Calculated properties

| compound | symmetry | case | method | remark | result | measured |
|---|---|---|---|---|---|---|
| Pt9Cu2Ga | P4/mmm | - | optPBE-vdW | - | electronic density of states near the Fermi level (within about 0.4 eV) 0.817 states/eV per atom | - |
| trigonal Zn2Ni2NbTi | P-3m1, no. 164 | - | DFT (PBEsol) | without LO-TO splitting | highest Γ-point phonon frequency 318 1/cm | - |
| Bi4Sb2Se4Te5 | Cm | sheet, 1 layer | DFT-LDA | - | heat of formation -0.16 eV per atom | - |
| tetragonal TiHfC2 | P4/nmm, no. 129 | neutral C vacancy (next to 1 Hf and 5 Ti), 32-atom supercell | WC | - | electronic density of states near the Fermi level (within about 0.4 eV) 0.229 states/eV per atom | - |
| monoclinic Ti2ZrHfSe8 | C2/m, no. 12 | isolated sheet, 2-layer slab | HSE06+D3(BJ) | - | calculated energy gap 0.51 eV | - |
| TaNb7N5 | Amm2 | neutral Nb vacancy (site 2 of 4), 26-atom cell | r2SCAN meta-GGA | - | average outward relaxation of the first-neighbor shell around the defect 0.011 angstrom; greatest distance moved by any host atom 0.080 angstrom | - |
| cubic Sn6GaBa2 | Fm-3m, no. 225 | - | r2SCAN meta-GGA | - | cell volume per atom 31.1 Å³/atom | - |
| orthorhombic CuZrSi | Pnma, no. 62 | Mn replacing Cu, 1 out of 8 | TASK | - | electronic density of states near the Fermi level (within about 0.4 eV) 0.422 states/eV per atom | - |
| monoclinic Ni2Co5Fe3 | Cm, no. 8 | - | BEEF-vdW | - | net magnetization 1.67 μ_B/atom | - |
| monoclinic SnTaHfSe6 | Cm, no. 8 | isolated sheet, 2-layer slab | rVV10 | - | electronic density of states near the Fermi level (within about 0.2 eV) 0.291 states/eV per atom | - |
| orthorhombic CdMg2S2Se(010) surface | Cmc2_1, no. 36 | thickness t = 3.6 Å | DFT-LDA | doubtful: it includes the strain energy of another functional's geometry | γ_surf 0.46 J/m^2 | - |
| Sc3RuCoGa4 | P3 | neutral Co interstitial, 27-atom cell, from the pure elements | r2SCAN+rVV10 | - | E_form 1.99 eV | - |
| tetragonal GaPtTiLi | P4/nmm, no. 129 | - | DFT (PBEsol) | - | electronic density of states near the Fermi level (within about 0.4 eV) 0.450 states/eV per atom | - |
| tetragonal V5S4 | I4/m, no. 87 | Li replacing vanadium (7-fold site), 1 out of 15 | r2SCAN meta-GGA | - | energy of substitution -0.12 eV | - |
| tetragonal In2BP3(100) surface | I-4m2, no. 119 | thickness t = 3.7 Å | HSE06 hybrid DFT | - | calculated energy gap 1.32 eV | - |
| orthorhombic InSrP | Pnma, no. 62 | - | r2SCAN meta-GGA | - | electronic density of states near the Fermi level (within about 0.4 eV) 0.172 states/eV per atom | - |
| orthorhombic SiC (silicon carbide) | Amm2, no. 38 | (010) surface, thickness t = 15.7 Å | DFT-LDA | doubtful: it includes the strain energy of another functional's geometry | γ_surf 2.45 J/m^2 | SiC (hexagonal, P63mc): mean surface energy 3 J/m² |
| monoclinic LuRb3F6(010) surface | C2/m, no. 12 | thickness t = 9.9 Å | HSE06 hybrid DFT | - | average nearest-neighbor distance ⟨d_NN⟩ 2.310 angstrom; separation of the film's two opposite outermost atomic planes 9.137 angstrom; shortest interatomic contact 2.090 angstrom | - |
| tetragonal AuGeAs2 | I-42d, no. 122 | neutral Au vacancy, 32-atom supercell | TM | - | electronic density of states near the Fermi level (within about 0.4 eV) 0.466 states/eV per atom | - |
| monoclinic Bi3Ti8Hf4Sb | Cm, no. 8 | - | PET-MAD-S 1.6 (machine-learned potential) | - | bulk modulus K 99 GPa | - |
| NbFePd14 | P4/mmm | - | optB86b-vdW | - | electronic density of states near the Fermi level (within about 0.4 eV) 1.084 states/eV per atom; spin polarization ratio near the Fermi energy -10.63 %; largest local spin magnetic moment μ_spin 3.229 Bohr magnetons | - |
| triclinic MnCs3O3 | P1, no. 1 | neutral O vacancy (site 3 of 3), 28-atom host supercell, chemical potentials taken from the elemental phases | r2SCAN meta-GGA | - | E_form 4.40 eV | - |
| cubic Rh4MgSe8(001) surface | F-43m, no. 216 | thickness t = 15.6 Å | PET-MAD-S 1.6 (machine-learned potential) | - | γ_surf 0.39 J/m^2 | - |
| tetragonal Al3RhRu3Ti | P4mm, no. 99 | Mn replacing Ti, 1 out of 4 | r2SCAN meta-GGA | doubtful | electronic density of states near the Fermi level (within about 0.4 eV) 0.565 states/eV per atom; net spin magnetization integrated over the cell 3.409 Bohr magnetons; largest local spin magnetic moment μ_spin 3.707 Bohr magnetons | - |
| tetragonal Sn3Al2Zn3N8 | P-4, no. 81 | neutral Al vacancy (site 2 of 2), 32-atom supercell | r2SCAN meta-GGA | doubtful: the cell, or its vacuum, may be too small for this result | average outward relaxation of the first-neighbor shell around the defect 1.031 angstrom; greatest distance moved by any host atom 1.049 angstrom | - |
| monoclinic Mo4S7Te | Cm, no. 8 | neutral S vacancy (site 4 of 7), 24-atom host supercell, chemical potentials taken from the elemental phases | rVV10 | - | E_form 2.99 eV | - |
| monoclinic GaTi3C | C2/m, no. 12 | - | r2SCAN meta-GGA | - | electronic density of states near the Fermi level (within about 0.2 eV) 0.686 states/eV per atom | - |
| LaScAl2 | P4/mmm | - | r2SCAN meta-GGA | - | electronic density of states near the Fermi level (within about 0.4 eV) 0.570 states/eV per atom | - |
| monoclinic In2Fe8ZrHf5 | C2/m, no. 12 | - | r2SCAN meta-GGA | - | heat of formation 0.03 eV per atom | - |
| trigonal Al2C(11-20) surface | P-3m1, no. 164 | thickness t = 6.2 Å | r2SCAN meta-GGA | - | average nearest-neighbor distance ⟨d_NN⟩ 1.996 angstrom; separation of the film's two opposite outermost atomic planes 4.501 angstrom; shortest interatomic contact 1.961 angstrom | - |
| orthorhombic NiCoZrHf | Amm2, no. 38 | - | vdW-DF2 | - | electronic density of states near the Fermi level (within about 0.2 eV) 0.813 states/eV per atom; mean Fermi speed 3.032 10⁵ m/s | - |
| Pb7S3Se4 | C2/m | - | OFR2 | - | calculated energy gap 0.51 eV | - |